Task: estimate the RPBE//r2SCAN+rVV10 result for the etch step (*O)SiF3 + H2S(g) → *OH + SiF3(SH)(g) (H2S breaking the last Si-O back bond; once the site has reacted with 2 HF) on amorphous SiO2 with 4.1 OH per nm² (at the Si that starts bonded to F at 1.56, F at 1.57, F at 1.57 and O at 1.60 Å, whose 1.60 Å bond breaks, 1.45 nm² cell) (remark: not checked against measurements; a better way to the gas may need less; one patch of a glass that a learned potential made; one site of one small amorphous model; the surface is metastable, as it has a lower form).
Answer: desorption energy of the gaseous product -0.13 eV

Q: What does r2SCAN+rVV10 give for the etch step (*Si)3Si• + Br2(g) → (*Si)3SiBr + Br(g) (the dangling bond taking Br from Br2) on Si(111), with one F on each top Si atom (1.15 nm² cell) (remark: not checked against measurements)?
A: The desorption energy of the gaseous product is 0.25 eV.